Calculations on C28H24CoN4O10 (P-1) with r2SCAN+rVV10 yield a total magnetic moment per atom of 0.00 μB per atom.

With r2SCAN+U, we obtain for a random alloy of Cr₁.₅Fe₀.₅O₃ (R3̄c) an E_form of -2.19 eV per atom.

Calculations on a nickel atom occupying a germanium lattice site in orthorhombic germanium monosulfide (Pnma) with r2SCAN+rVV10 with HSE06 band edges (remark: further charges may be stable) yield a N_unpaired (q = 0) of 2, a N_unpaired (q = -1) of 1 and a N_unpaired (q = -3) of 1.

Calculations on an oxygen vacancy in C-type dysprosium oxide with DD-RSH-CAM (remark: 4f levels left out) yield a (+/2+) CTL above the VBM of 4.14 eV, a (+/2+) CTL below the CBM of 2.77 eV, a (0/+) CTL above the VBM of 5.25 eV, a (0/+) CTL below the CBM of 1.66 eV, a (-/0) CTL above the VBM of 6.38 eV and a (-/0) CTL below the CBM of 0.53 eV.

Calculations on an orthorhombic Ruddlesden–Popper La4310(110) slab (Cmce) (O termination above Ni, half a layer of O and LaO) with r2SCAN meta-GGA yield a workfunction of 4.68 eV.

Calculations on a Co₄Y₃B₄N₃(103) slab (I4/mmm) (Y termination above Y and Co and, on the other side, Y termination above Co) with r2SCAN meta-GGA yield an average surface energy of 2.84 J m⁻² and a half the trace of the mean surface stress tensor (tensile positive) of 1.9 N/m.

With r2SCAN meta-GGA, we obtain for the (010) surface of clinoenstatite (MgSiO3) (P21/c) (ending in half a plane of O over MgO) a specific surface energy of 1.21 J m⁻².

With HSE06 hybrid DFT, we obtain for zinc-vacancy-assisted migration of zinc-site copper in zincblende zinc sulfide (doubly negative, unpaired electrons: 1) a three-dimensional migration energy of 1.34 eV and a highest transition-state energy among solute hops of 1.02 eV.